First-principles data

1. WMoSeTe3 (space group P3m1), neutral Mo_W center, 24-site supercell, all Δμ = 0 relative to the elemental phases: PBE (remark: doubtful: it includes the strain energy of another functional's geometry) formation energy -0.4 eV
2. mitrofanovite Pt3Te4, neutral Va_Pt center (next to 3 Pt and 3 Te), in the tellurium-rich limit, using a cell of 28 atoms: PBE formation energy 1.1 eV
3. CsAlO2 (space group Fd-3m), neutral Va_O center, 32-site supercell, all Δμ = 0 relative to the elemental phases: SevenNet-0 (machine-learned potential) formation energy 6.8 eV
4. CsInMoWO8 (space group P3m1), neutral O vacancy (site 2 of 4), 36-atom cell, from the pure elements: PBEsol (remark: doubtful: it includes the strain energy of another functional's geometry) formation energy 4.8 eV